{"formula": "interstitially incorporated Ru in amorphous GeO2", "case": "Fermi level in the centre of the gap", "xc": "HSE06 on r2SCAN geometries", "remark": "not checked against measurements; a learned potential made the glass; a higher charge may be more stable", "most stable charge state [e]": 1}
{"formula": "SiC", "sg": "F-43m", "case": "interstitial Li at the perfect screw dislocation, Burgers vector 1/2⟨110⟩, line along ⟨110⟩, core structure: glide set, reconstructed with a double period, one defect per 12.3 Å of line", "xc": "HSE06 on r2SCAN geometries", "remark": "not checked against measurements", "most stable charge state (at the core, Fermi level at mid-gap) [e]": 1, "most stable charge state (in the bulk, Fermi level at mid-gap) [e]": 1, "transition level above the bulk valence band (+1/0, at the core) [eV]": 1.86, "transition level above the bulk valence band (0/-1, at the core) [eV]": 2.02}
{"formula": "interstitially incorporated Sn in amorphous In2O3", "case": "Fermi level in the centre of the gap", "xc": "PBEsol on r2SCAN geometries", "remark": "not checked against measurements; a learned potential made the glass; the cell was lower at charge +3, which isn't counted", "most stable charge state [e]": 4}
{"formula": "an extra Fe atom in organosilicate glass (SiCOH) with CH2 as a quarter of its bridges", "case": "Fermi level at mid-gap", "xc": "HSE06 on r2SCAN geometries", "remark": "not checked against measurements; the glass is a bond-switching model", "most stable charge state [e]": 0.00}
{"formula": "interstitially incorporated Ba in amorphous Si2N2O", "case": "Fermi level in the centre of the gap", "xc": "PBEsol on r2SCAN geometries", "remark": "not checked against measurements; a learned potential made the glass; no lower charge was tried; the guest binds to a flaw of the glass in some cells", "most stable charge state [e]": 0.00}
{"formula": "interstitially incorporated La in amorphous Si4O5N2", "case": "Fermi level in the centre of the gap", "xc": "HSE06 on r2SCAN geometries", "remark": "not checked against measurements; a learned potential made the glass", "most stable charge state [e]": 1}
{"formula": "extra Ir atom in amorphous phosphosilicate with eight Si per P", "case": "Fermi level in the centre of the gap", "xc": "DD-PBE0 on r2SCAN geometries", "remark": "not checked against measurements; the glass is a bond-switching model", "most stable charge state [e]": 0.00}
{"formula": "silicon", "sg": "Fd-3m, cubic", "case": "helium interstitial at the 90° Shockley partial, Burgers vector 1/6⟨112⟩, line along ⟨110⟩, glide plane (111), core structure: glide set, with the single-period reconstruction, one defect per 15.4 Å of line", "xc": "HSE06 on r2SCAN geometries", "remark": "not checked against measurements", "most stable charge state (at the core, Fermi level at mid-gap) [e]": 0.00, "most stable charge state (in the bulk, Fermi level at mid-gap) [e]": 0.00}